First-principles data

Task: estimate the harmonic transition-state theory on r2SCAN+rVV10//rev-vdW-DF2 result for the reaction Al(CH3)2Cl* → Al(CH3)Cl* + CH3* on Al/Ni-terminated NiAl(110) precovered with 3.0 Me-amd per nm² (1.64 nm² cell, Me-amd: N,N'-dimethylacetamidinate) (remark: the same calculation in rev-vdW-DF2 missed its lab check on clean surfaces' barriers; may be too fast, as any rise to the separated fragments isn't counted).
Answer: log₁₀ of the forward rate constant k$_{f}$ (s⁻¹) at 200 °C 6.2, log₁₀ of the forward rate constant k$_{f}$ (s⁻¹) at 300 °C 6.9 and log₁₀ of the forward rate constant k$_{f}$ (s⁻¹) at 400 °C 7.4

Task: estimate the harmonic transition-state theory on rev-vdW-DF2 result for N$_{2}$H$_{4}$* + F* → NH$_{2}$NH* + HF* on Ir(211) (12.8 F/nm² precoverage) (simulation cell of 1.09 nm² in the surface plane) (remark: this method missed its lab check on clean surfaces' barriers; the layer rearranges into a higher form than its reference, and a lower one may exist).
Answer: log₁₀(k$_{1}$/s⁻¹), forward step, per site with θ = 1 for each adsorbed reactant, T = 200 °C 1.4, log₁₀(k$_{1}$/s⁻¹), forward step, per site with θ = 1 for each adsorbed reactant, T = 300 °C 3.5 and log₁₀(k$_{1}$/s⁻¹), forward step, per site with θ = 1 for each adsorbed reactant, T = 400 °C 5.0

Q: What does harmonic transition-state theory on optB88-vdW//rev-vdW-DF2 give for the reaction MoCp2Cl2* → MoCp2Cl* + Cl* on Mo(110) precovered with 14.3 Zn per nm² (simulation cell of 1.75 nm² in the surface plane) (remark: the same calculation in rev-vdW-DF2 missed its lab check on clean surfaces' barriers; may be too fast, as any rise to the separated fragments isn't counted)?
A: The log₁₀ of the forward rate constant k$_{f}$ (s⁻¹) at 200 °C is 12.0, the log₁₀ of the forward rate constant k$_{f}$ (s⁻¹) at 300 °C is 12.2, the log₁₀ of the forward rate constant k$_{f}$ (s⁻¹) at 400 °C is 12.3 and the reactive sticking coefficient at 300 °C (log10) is 0.0.

Q: What does harmonic transition-state theory on r2SCAN+rVV10//rev-vdW-DF2 give for the conversion of adsorbed SiI and H into adsorbed HI and Si on Si-terminated HfSi(210) (axes b < c < a) (remark: the same calculation in rev-vdW-DF2 missed its lab check on barriers; the path's real top is probably higher; only an estimate, as no saddle converged)?
A: The log₁₀(k$_{1}$/s⁻¹), forward step, per site with θ = 1 for each adsorbed reactant, T = 200 °C is 1.2, the log₁₀(k$_{1}$/s⁻¹), forward step, per site with θ = 1 for each adsorbed reactant, T = 300 °C is 3.3, the log₁₀(k$_{1}$/s⁻¹), forward step, per site with θ = 1 for each adsorbed reactant, T = 400 °C is 4.8 and the log10 k$_{b}$ (s⁻¹ per site, unit coverages) at 300 °C is 10.8.

Q: What does harmonic transition-state theory on RPBE//rev-vdW-DF2 give for SiF2I2(ads) → SiFI2(ads) + F(ads) on Ti5Si3(0001) with mixed Si/Ti termination (remark: the program warned about an electronic state; an adsorbate has partly split; the barrier may be too low, as DFT didn't follow the whole path; it probably has a faster way to split)?
A: The log₁₀ of the forward rate constant k$_{f}$ (s⁻¹) at 200 °C is 11.4, the log₁₀ of the forward rate constant k$_{f}$ (s⁻¹) at 300 °C is 11.6 and the log₁₀ of the forward rate constant k$_{f}$ (s⁻¹) at 400 °C is 11.8.

Task: estimate the harmonic transition-state theory on optB88-vdW//rev-vdW-DF2 result for the splitting of surface-bound AlCl3 into surface-bound AlCl2 and Cl on the Al/Sc-terminated (111) face of Al3Sc already carrying 5.2 adsorbed iodine atoms per square nanometer (1.16 nm² surface supercell) (remark: the same calculation in rev-vdW-DF2 missed its lab check on clean surfaces' barriers; the saddle has no imaginary mode on a rigid slab; the layer rearranges into a higher form than its reference, and a lower one may exist; may be too fast, as any rise to the separated fragments isn't counted).
Answer: log₁₀ of the forward rate constant k$_{f}$ (s⁻¹) at 200 °C 7.9, log₁₀ of the forward rate constant k$_{f}$ (s⁻¹) at 300 °C 8.7 and log₁₀ of the forward rate constant k$_{f}$ (s⁻¹) at 400 °C 9.2

Q: What does harmonic transition-state theory on RPBE//rev-vdW-DF2 give for the surface step Ni(PF$_{3}$)$_{4}$(ads) → Ni(PF$_{3}$)$_{3}$(ads) + PF$_{3}$(ads) on Ni/Si-terminated NiSi(111) with a preadsorbed PF$_{3}$ coverage of 1.9 nm⁻² (simulation cell of 1.54 nm² in the surface plane) (remark: may be too fast, as any rise to the separated fragments isn't counted; the reactant is unbound in this method, so this means little)?
A: The log₁₀ of the forward rate constant k$_{f}$ (s⁻¹) at 200 °C is -10.0, the log₁₀ of the forward rate constant k$_{f}$ (s⁻¹) at 300 °C is -6.3 and the log₁₀ of the forward rate constant k$_{f}$ (s⁻¹) at 400 °C is -3.6.

Q: What does harmonic transition-state theory on RPBE//rev-vdW-DF2 give for AlH(CH$_{3}$)$_{2}$* → Al(CH$_{3}$)$_{2}$* + H* on Ru-precovered, Al-terminated RuAl(100) (22.3 Ru/nm²) (simulation cell of 1.07 nm² in the surface plane) (remark: a bond is so stretched that an adsorbate may be little more than its pieces; the program warned about an electronic state; an adsorbed state may be short-lived; it may split as it lands; the layer has a lower arrangement that the search missed; the layer is metastable)?
A: The log₁₀ of the forward rate constant k$_{f}$ (s⁻¹) at 200 °C is 10.3, the log₁₀ of the forward rate constant k$_{f}$ (s⁻¹) at 300 °C is 10.8 and the log₁₀ of the forward rate constant k$_{f}$ (s⁻¹) at 400 °C is 11.2.

Q: What does harmonic transition-state theory on rev-vdW-DF2 give for Rh(Me-amd)(CO)$_{2}$* → Rh(CH$_{3}$NC(CH$_{3}$)NCH$_{2}$)(CO)$_{2}$* + H* over Rh(111) at 6.4 preadsorbed CH$_{3}$ per nm² (1.57 nm² cell, Me-amd: N,N'-dimethylacetamidinate) (remark: this method missed its lab check on clean surfaces' barriers; may be too fast, as any rise to the separated fragments isn't counted)?
A: The log₁₀ of the forward rate constant k$_{f}$ (s⁻¹) at 200 °C is 4.6, the log₁₀ of the forward rate constant k$_{f}$ (s⁻¹) at 300 °C is 6.1 and the log₁₀ of the forward rate constant k$_{f}$ (s⁻¹) at 400 °C is 7.1.

Q: What does harmonic transition-state theory on optB88-vdW//rev-vdW-DF2 give for Al(acac)I2* = AlI$_{2}$* + acac* on Ni$_{2}$Al$_{3}$(10$\bar{1}$1) (Al-terminated) (acac: acetylacetonate) (remark: the same calculation in rev-vdW-DF2 missed its lab check on barriers; DFT didn't follow the whole path)?
A: The log₁₀ of the forward rate constant k$_{f}$ (s⁻¹) at 200 °C is 6.4, the log₁₀ of the forward rate constant k$_{f}$ (s⁻¹) at 300 °C is 7.6, the log₁₀ of the forward rate constant k$_{f}$ (s⁻¹) at 400 °C is 8.5, the log10 k$_{b}$ (s⁻¹ per site, unit coverages) at 300 °C is 7.3 and the reactive sticking coefficient at 300 °C (log10) is 0.0.

Q: What does harmonic transition-state theory on r2SCAN+rVV10//rev-vdW-DF2 give for the reaction SiH3CH3* → CH3* + SiH3* on Si-terminated CoSi2(111) precovered with 0.7 iPr-dad per nm² (1.49 nm² cell, iPr-dad: 1,4-diisopropyl-1,4-diazabutadiene) (remark: the same calculation in rev-vdW-DF2 missed its lab check on clean surfaces' barriers)?
A: The log₁₀ of the forward rate constant k$_{f}$ (s⁻¹) at 200 °C is -8.5, the log₁₀ of the forward rate constant k$_{f}$ (s⁻¹) at 300 °C is -5.0, the log₁₀ of the forward rate constant k$_{f}$ (s⁻¹) at 400 °C is -2.6, the log10 k$_{b}$ (s⁻¹ per site, unit coverages) at 300 °C is -12.4 and the log10(reaction probability per collision from the gas) at 300 °C, site blocking by the layer ignored is -16.9.

Task: estimate the harmonic transition-state theory on RPBE//rev-vdW-DF2 result for the reaction Mo(C6H6)2* → Mo(cyclo[CCHCHCHCHCH])(C6H6)* + H* on Si-terminated tetragonal MoSi2(112) (remark: the barrier may be too low, as DFT didn't follow the whole path; the barrier may be far too high, as the top wasn't joined to the reactant; no saddle, as the path falls straight to the products; the reactant is unbound in this method, so this means little).
Answer: log₁₀ of the forward rate constant k$_{f}$ (s⁻¹) at 200 °C 7.3, log₁₀ of the forward rate constant k$_{f}$ (s⁻¹) at 300 °C 8.3 and log₁₀ of the forward rate constant k$_{f}$ (s⁻¹) at 400 °C 8.9

Task: estimate the harmonic transition-state theory on rev-vdW-DF2 result for RuF5* → RuF4* + F* on Ru(0001) already carrying 13.8 × 10¹⁴ Al adatoms/cm² (1.02 nm² surface supercell) (remark: this method missed its lab check on clean surfaces' barriers; an adsorbed state may be short-lived; it may split as it lands; may be too fast, as any rise to the separated fragments isn't counted; further bonds break past the saddle).
Answer: log₁₀ of the forward rate constant k$_{f}$ (s⁻¹) at 200 °C 12.8, log₁₀ of the forward rate constant k$_{f}$ (s⁻¹) at 300 °C 12.9 and log₁₀ of the forward rate constant k$_{f}$ (s⁻¹) at 400 °C 12.9

Task: estimate the harmonic transition-state theory on rev-vdW-DF2 result for the reaction Hf(NH2)CpCl* → HfCp(NH)Cl* + H* on Hf/N-terminated HfN(100) (remark: this method missed its lab check on barriers; the barrier may be too low, as DFT didn't follow the whole path).
Answer: log₁₀ of the forward rate constant k$_{f}$ (s⁻¹) at 200 °C 4.0, log₁₀ of the forward rate constant k$_{f}$ (s⁻¹) at 300 °C 5.6, log₁₀ of the forward rate constant k$_{f}$ (s⁻¹) at 400 °C 6.7 and log10 k$_{b}$ (s⁻¹ per site, unit coverages) at 300 °C 1.0

Q: What does harmonic transition-state theory on r2SCAN+rVV10//rev-vdW-DF2 give for MoOCl$_{4}$* → MoOCl$_{3}$* + Cl* on H-precovered, Si-terminated Mo$_{3}$Si(110) (14.8 H/nm²) (simulation cell of 1.35 nm² in the surface plane) (remark: the same calculation in rev-vdW-DF2 missed its lab check on clean surfaces' barriers; the layer rearranges into a higher form than its reference, and a lower one may exist; it may split as it lands; the saddle has no imaginary mode on a rigid slab; may be too fast, as any rise to the separated fragments isn't counted)?
A: The log₁₀ of the forward rate constant k$_{f}$ (s⁻¹) at 200 °C is 11.1, the log₁₀ of the forward rate constant k$_{f}$ (s⁻¹) at 300 °C is 11.4 and the log₁₀ of the forward rate constant k$_{f}$ (s⁻¹) at 400 °C is 11.6.

Task: estimate the harmonic transition-state theory on rev-vdW-DF2 result for the reaction Co(iPr-amd)2* + H* → Co(iPr-amd)* + HiPr-amd* on Co/Si-terminated CoSi(100) precovered with 10.2 H per nm² (1.56 nm² cell, HiPr-amd: N,N'-diisopropylacetamidine, iPr-amd: N,N'-diisopropylacetamidinate) (remark: this method missed its lab check on clean surfaces' barriers; close to its periodic image, so may depend on the cell's size; the barrier may be far too high, as the path may not begin at the reactant's lowest pose; may be too fast, as any rise to the separated fragments isn't counted).
Answer: log₁₀(k$_{1}$/s⁻¹), forward step, per site with θ = 1 for each adsorbed reactant, T = 200 °C -1.5, log₁₀(k$_{1}$/s⁻¹), forward step, per site with θ = 1 for each adsorbed reactant, T = 300 °C 1.2 and log₁₀(k$_{1}$/s⁻¹), forward step, per site with θ = 1 for each adsorbed reactant, T = 400 °C 3.1

Q: What does harmonic transition-state theory on r2SCAN+rVV10//rev-vdW-DF2 give for WCl$_{5}$(ads) → WCl$_{4}$(ads) + Cl(ads) on Si-terminated tetragonal WSi$_{2}$(112), N(CH$_{3}$)$_{2}$-precovered at 3.2 nm⁻² (simulation cell of 1.24 nm² in the surface plane) (remark: the same calculation in rev-vdW-DF2 missed its lab check on clean surfaces' barriers; only an estimate, as no saddle converged; may be too fast, as any rise to the separated fragments isn't counted)?
A: The log₁₀ of the forward rate constant k$_{f}$ (s⁻¹) at 200 °C is 11.7, the log₁₀ of the forward rate constant k$_{f}$ (s⁻¹) at 300 °C is 11.8, the log₁₀ of the forward rate constant k$_{f}$ (s⁻¹) at 400 °C is 11.9 and the log10(reaction probability per collision from the gas) at 300 °C, site blocking by the layer ignored is 0.0.

Task: estimate the harmonic transition-state theory on optB88-vdW//rev-vdW-DF2 result for scission of surface-bound SiF(CH$_{3}$)$_{3}$ into surface-bound SiF(CH$_{3}$)$_{2}$ and CH$_{3}$ on Pt(111) (remark: the same calculation in rev-vdW-DF2 missed its lab check on barriers).
Answer: log₁₀ of the forward rate constant k$_{f}$ (s⁻¹) at 200 °C 0.1, log₁₀ of the forward rate constant k$_{f}$ (s⁻¹) at 300 °C 2.1, log₁₀ of the forward rate constant k$_{f}$ (s⁻¹) at 400 °C 3.5, log10 k$_{b}$ (s⁻¹ per site, unit coverages) at 300 °C -5.7 and reactive sticking coefficient at 300 °C (log10) -8.2

Task: estimate the harmonic transition-state theory on r2SCAN+rVV10//rev-vdW-DF2 result for hydrogen loss from adsorbed SiH$_{2}$I$_{2}$ (SiH$_{2}$I$_{2}$* → SiHI$_{2}$* + H*) on the Si-terminated C54-TiSi$_{2}$(111) slab carrying 4.4 preadsorbed CH$_{3}$CH(CH$_{3}$)O/nm² (simulation cell of 1.36 nm² in the surface plane) (remark: the same calculation in rev-vdW-DF2 missed its lab check on clean surfaces' barriers; the surface itself rearranges; the layer rearranges into a lower form than its reference; an adsorbed state may be short-lived; the layer has a lower arrangement that the search missed; counts from the reactant's rearranged layer; the top may be too high, as its layer is in a higher form than the reactant's; the search may have missed a lower arrangement of the layer).
Answer: log₁₀ of the forward rate constant k$_{f}$ (s⁻¹) at 200 °C -11.5, log₁₀ of the forward rate constant k$_{f}$ (s⁻¹) at 300 °C -7.3 and log₁₀ of the forward rate constant k$_{f}$ (s⁻¹) at 400 °C -4.4